Compound	Space group	Method	Result
C10H9BrO3	P21	r2SCAN+rVV10	density of states effective mass for electrons 1.8 mₑ; effective conduction band density of states (300 K) 5.9e+19 cm^-3; energy separation to the next conduction band 0.23 eV; valence-band hole effective mass 8.0 mₑ; hole DOS effective mass 8.6 mₑ; effective density of states at the valence band edge at 300 K 6.4e+20 cm^-3
RbAgTiCl₆ (rubidium silver titanium chloride)	#149	r2SCAN+rVV10	distance to the convex hull 68 meV per atom; cohesive energy per atom 3.57 eV atom⁻¹; theoretical density 2.85 g/cm³
Sr-Ca-Au-Ga compound SrCaAuGa	#38	r2SCAN	formation energy from the elements -0.61 eV atom⁻¹
InNb₂S₄ (indium niobium sulfide)	#44	r2SCAN	interband imaginary permittivity ε″ at 3 eV 13; interband imaginary permittivity ε″ at 5 eV 12
Sc4In5Al2	P2/m	r2SCAN	modulus of rigidity 47.2 GPa; E 117 GPa; Poisson's ratio (μ) 0.24; theoretical density 5.66 g/cm³; K 74.0 GPa; universal anisotropy index (5G_V/GR + KV/KR − 6) 0.35
LaAl₂Si₂ (lanthanum aluminum silicide)	#164	r2SCAN	shortest Al–Si distance 2.52 Å; shortest La–Si distance 3.11 Å
Na₃MoBr₈ (sodium molybdenum bromide)	#21	r2SCAN+U+rVV10	shortest Mo–Br distance 2.54 Å; shortest Na–Br distance 2.81 Å
Ac2TiVS6	P21/c	r2SCAN	maximum spin moment within an atomic sphere 2.16 Bohr magnetons; average spin splitting in the highest 1 eV of occupied states 0.020 eV; average spin splitting within 1 eV above the conduction band minimum 0.019 eV; altermagnetic stabilisation energy, min E_other − min EAM 8.4 meV per magnetic atom
MgZnZrO₄ (magnesium zinc zirconium oxide)	#74	HSE06	computed energy band gap 4.91 eV
Y-Rh-Ir compound Y₂RhIr	#225	r2SCAN	N(EF) with SOC 0.33 per eV per atom; atomization energy per atom with SOC 5.83 eV atom⁻¹
BaSc2O4	C2/c	r2SCAN	elastic modulus c44 36.8 GPa; elastic modulus c55 62.0 GPa; elastic modulus c66 84.3 GPa; elastic modulus c15 -4.8 GPa; elastic modulus c25 -4.1 GPa; elastic modulus c35 -1.4 GPa
Ti3Ge	Pm-3m	r2SCAN	reflectivity at 450 nm 53 %; reflectivity at 550 nm 51 %; reflectivity at 633 nm 49 %; reflectivity at 650 nm 48 %